DFT results

RPBE ΔSCF on r²SCAN+rVV10 geometries predicts that an F atom (in F3Si; bonded to Si; one of 2 alike) of reacted SiF4 (split into F3Si (on Ru) and F (on Al and Ru)) on bare RuAl(110) (coverage 1.00 per nm²) (remark: its lab check passed, but had no case like this; other products may be lower) has a F 1s binding energy (referenced to the Fermi level, calibrated to one measured line) of 685.18 eV.
transition-state theory on r²SCAN+rVV10 gives hexanethiol adsorbed on clean Ru(0001) surface (slab cell with a surface area of 1.01 nm²) an Arrhenius activation energy Ea,des for desorption of the intact molecule, T = 250 °C of 2.29 eV, a log10(A_des / s⁻¹) for molecular desorption at 250 °C of 18.7, a base-10 logarithm of the rate constant for desorption of the intact molecule in s⁻¹ at 150 °C of -8.6, a base-10 logarithm of the rate constant for desorption of the intact molecule in s⁻¹ at 250 °C of -3.4, a base-10 logarithm of the rate constant for desorption of the intact molecule in s⁻¹ at 350 °C of 0.1 and a base-10 logarithm of the rate constant for desorption of the intact molecule in s⁻¹ at 450 °C of 2.7.
r²SCAN+rVV10 gives Au_3 on clean TiN(100) (most stable cluster geometry obtained, surface reaction not included) (remark: this method missed its lab check) an excess energy per atom relative to the bulk metal of 0.87 eV and an Eb/n relative to isolated gas-phase atoms (positive = bound) of 2.95 eV.
r²SCAN+rVV10 predicts that w-AlN:Sc with Sc at 41.7% of cation sites ((0001) film, biaxial strain ε = +1%, one Al28Sc20N48 quasirandom cell, lowest-lying unconstrained +P to −P path found, 48 f.u.) (remark: not checked against measurements) has a ΔEsw (switching barrier) of 45.0 meV per formula unit.
rev-vdW-DF2//r²SCAN+rVV10 predicts that the reaction Ru(tmm)(CO)3 → C7H5O3Ru* + H* (by C-H scission; Ru(tmm)(CO)3 = tricarbonyl(trimethylenemethane)ruthenium) at a full inhibitor layer of butanethiol (bound by BuSH → C4H9S* + ½ H2; 5.9 per nm²) on clean Mo(110) surface (slab cell with a surface area of 1.54 nm²) (remark: not checked against measurements; from a constrained structure, not a true saddle; the inhibitors move aside, over an unknown barrier) has an ETS relative to the separated reactants of 3.67 eV, an activation barrier from the adsorbed state of 3.96 eV and a ΔETS, inhibited minus uninhibited surface, each at its best site of 8.28 eV.
ωB97M-V//r²SCAN+rVV10 predicts that EtSH adsorbed on amorphous SiO2 with 2.1 OSiMe3 and 2.1 OH per nm² (coverage 0.69 per nm², intact) (remark: not checked against measurements; distant slab atoms move, so it may depend on the cell's size; one small patch, and a learned potential made the glass; the surface is metastable, as it has a lower form) has an adsorption energy E_ads (negative = exothermic) of -0.52 eV.
PBEsol predicts that the band of the O-H stretch of weakly hydrogen-bonded OH bonded to Hf (one mode per cell) at the reacting site after the step Mo(CO)6 → Mo(CO)5* + CO on hydroxylated monoclinic HfO2(-111) slab carrying 2.3 bridging and 2.3 terminal OH groups per square nanometer (A_cell = 1.3 nm²) (remark: not checked against measurements; the product may have lower forms) has an IIR per cell (E ⊥ surface) of 7.3 km/mol.
harmonic transition-state theory on rev-vdW-DF2 predicts that the reaction PF3* → PF2* + F* on Si-terminated MnP-type RhSi(011) (axes b < a < c) (remark: this method missed its lab check on barriers) has a log10(k1/s⁻¹), forward step, T = 200 °C of 7.5, a log10(k1/s⁻¹), forward step, T = 300 °C of 8.4, a log10(k1/s⁻¹), forward step, T = 400 °C of 9.0, a log10 kb (s⁻¹ per site, unit coverages) at 300 °C of 0.8 and a log10 of the probability of reaction per surface impingement from the gas at 300 °C of 0.0.
scalar-relativistic PBE0 gives the Mn + Co system (two neutral atoms in free space) (lowest-energy state found, with respect to the isolated atoms) (remark: not checked against measurements) an interaction energy at a separation of 0.25 Å of 7359.9 eV, an interaction energy at a separation of 0.3 Å of 4731.7 eV, an interaction energy at a separation of 0.35 Å of 3212.9 eV, an interaction energy at a separation of 0.4 Å of 2279.8 eV, an interaction energy at a separation of 0.45 Å of 1597.0 eV and an interaction energy at a separation of 0.5 Å of 1110.1 eV.
rev-vdW-DF2 gives CH on CH-precovered Ir(111) (precoverage 7.8 nm⁻²) (lateral cell area: 1.03 nm²) (remark: this method missed its lab check on clean surfaces) an E_form using CH4 gas and H2 gas as references of 1.04 eV and a coverage-induced change in adsorption energy from the clean surface (positive if weaker) of 0.64 eV.
transition-state theory on optB88-vdW//r²SCAN+rVV10 gives the reaction MoCp2H2 → MoH(C5H5)2* + H* (MoCp2H2 = bis(cyclopentadienyl)dihydridomolybdenum) at a full inhibitor layer of butanethiol (bound by BuSH → C4H9* + S* + ½ H2; 2.7 per nm²), less one molecule per cell, on bare W(110) (1.48 nm² cell, gas at 10 Pa) (remark: not checked against measurements; assumes that the H is carried off; its electronic state is in doubt; the inhibitors move aside, over an unknown barrier; with estimated vibrations) a log10 of net reaction events per site per second at 150 °C, disregarding competing reactions of 4.2, a log10 of net reaction events per site per second at 250 °C, disregarding competing reactions of 4.2 and a log10 of net reaction events per site per second at 350 °C, disregarding competing reactions of 4.1.
ωB97M-V/SMD//B3LYP-D4 predicts that the second transition state in the aqueous cleavage of the Si-N bond of Si(NH2)2(OH)-NHSiH3 (a cluster model of silicon nitride) by acetic acid (3 further explicit waters, etchant at 1 mol/L, associative path; at this point: H transfer) has a WBI(Si–N_leaving) of 0.77, an IAO-derived charge of the silicon center of 1.77 e and an IAO-derived partial atomic charge on the N being displaced of -1.18 e.
r2SCAN predicts that the Va_{Ga} defect in beta-gallium sesquioxide in C2/m (charge -3, on the Ga site with 4 O at 1.84 to 1.87 Å, atom: O with 3 Ga at 1.89 to 1.94 Å, 2.0 Å from the defect) has a QTAIM atomic charge of O in the ground state of -1.27 e and a shift in the QTAIM atomic charge of O from its value in the defect-free crystal of 0.04 e.
rev-vdW-DF2 predicts that an ordered monolayer of the carboxylic acid C19H38O2 (R-COOH → RCOO* + H*, R = octadecyl, H* on a surface anion) on bare α-Al2O3(0001) slab (Γ = 2.56 molecules nm⁻², 1/cell) (remark: not checked against measurements; a surface atom has sunk, which raises the work function, and another form may be as low) has a per-molecule reaction energy ΔEr (from the uncoated surface and gaseous reactant, ΔEr < 0 favorable) of -3.45 eV and an area-normalized reaction energy with respect to the uncoated substrate and the vapor (negative values favorable) of -8.8 eV/nm².
r²SCAN+rVV10 predicts that GaCl3 on the wurtzite ZnO(10-10) facet, hydroxylated with 3.0 terminal and 3.0 bridging OH per nm² and carrying 3.0 H2O per nm² (molecularly adsorbed at 0.75 per nm²) (remark: a bond of the surface opens) has a surface deformation energy of 0.91 eV, an adsorbate strain energy (distortion/interaction analysis) of 0.55 eV, an adsorbate-slab interaction energy, excluding deformation energies of -3.59 eV, a non-local dispersion part of the adsorption energy of -0.35 eV, a change in zero-point energy upon adsorption of 0.02 eV and a largest harmonic wavenumber of the adsorbed species of 412 cm-1.
r²SCAN+rVV10 gives rock salt GaN with Zr on 6.25% of the cation sites and compensating vacancies on 2.08% of the cation sites (stress-free, one quasi-random Ga44Zr3N48 cell) a mean net Bader charge of Ga of 1.75 e, a mean net Bader charge of Zr of 2.40 e and a mean net Bader charge of N of -1.75 e.